DFT results

| Compound | System | Theory | Remark | Result |
|---|---|---|---|---|
| copper at the coincidence-lattice interface of iridium (111) with the aluminum-terminated (0001) face of α-phase Al2O3 | substituting on the most compressed Ir site, one solute atom per 0.77 nm², matched at 3:1 surface cells, rotated by 30°, Al2O3 strained by -1.1% and -1.1% | r2SCAN | not checked against measurements; an idealized interface, with no sites tried inside the Al2O3; the cell's two interfaces act on each other across the thin layer | E_seg vs. substitutional solute in bulk Ir (E_seg < 0: segregation favored) -0.42 eV |
| Si at the Ir/TaN coincidence phase boundary, (111) plane of Ir against the N-terminated (0001) plane of WC-type TaN | substituting on the most compressed Ir site, one solute atom per 1.02 nm², matched at 16:13 surface cells, rotated by 13.9°, TaN strained by 2.7% and 2.7% | r2SCAN | not checked against measurements; an idealized interface, with no sites tried inside the TaN | E_seg vs. substitutional solute in bulk Ir (E_seg < 0: segregation favored) -0.94 eV |
| fcc Ir Σ3(112)[1-10] symmetrical tilt grain boundary with Mo solute | solute swapped for an Ir atom 1.4 Å from the plane of the boundary, one per 0.72 nm² of boundary area | r2SCAN | this method missed its lab check | E_seg vs. substitutional solute in bulk Ir (E_seg < 0: segregation favored) 0.17 eV |
| Al solute at the Ir(111)∥BLG coincidence-lattice interface | most compressed Ir site substituted, 1 solute/0.83 nm², supercell of 13:16 surface cells, relative rotation 13.9°, strain in graphene -0.5% and -0.5% | r2SCAN+rVV10 | not checked against measurements; an idealized interface, with no sites tried inside the graphene | E_seg vs. substitutional solute in bulk Ir (E_seg < 0: segregation favored) -0.42 eV |
| interfacial Ti in the Ir(111)/N-TiN(111) coincidence interface (N-terminated TiN) | areal solute density 1/1.02 nm⁻², commensurate 16:13 surface cells, θ = 13.9°, ε(TiN) = 0.8%, 0.8% | PBEsol | not checked against measurements; an idealized interface, with no sites tried inside the TiN | solute binding energy at the most stable site relative to a substitutional site in bulk Ir, negative if bound -1.84 eV |